Calculated properties

1. Ta₂Nb₄AsP₅ in No. 8, neutral Va_Nb (site 2 of 4), 36-atom cell, chemical potentials of the pure elements: PBEsol formation energy 4.64 eV